Simulation summary

CH<sub>3</sub>CH(CH<sub>3</sub>)OH* → CH<sub>3</sub>C(CH<sub>3</sub>)OH* + H* on Rh(111) already carrying 3.0 × 10¹⁴ CH<sub>2</sub>CHCH<sub>2</sub>/cm², supercell area of 1.01 nm²; RPBE//rev-vdW-DF2; E<sub>TS</sub> relative to the gas-phase reactant: 2.15 eV
bond-breaking step CH<sub>3</sub>OH* → CH<sub>3</sub>O* + H* on chlorine-precovered ruthenium (0001), 5.9 Cl nm⁻², supercell area of 1.02 nm²; RPBE//rev-vdW-DF2 (remark: any barrier to entering the layer is left out); E<sub>TS</sub> relative to the gas-phase reactant: 0.91 eV
HI* dissociation into H* and I* on CH<sub>2</sub>CHCH<sub>2</sub>-covered Mo(110) (CH<sub>2</sub>CHCH<sub>2</sub> coverage 2.7 nm⁻²), supercell area of 1.12 nm²; RPBE//rev-vdW-DF2 (remark: any barrier to entering the layer is left out); E<sub>TS</sub> relative to the gas-phase reactant: 0.26 eV
HCOOH* → COOH* + H* on Ir(211) already carrying 1.8 × 10¹⁴ CH<sub>2</sub>CHCH<sub>2</sub>/cm², supercell area of 1.09 nm²; r2SCAN+rVV10//rev-vdW-DF2 (remark: the same calculation in rev-vdW-DF2 missed its lab check on clean surfaces' barriers; any barrier to entering the layer is left out); E<sub>TS</sub> relative to the gas-phase reactant: -1.20 eV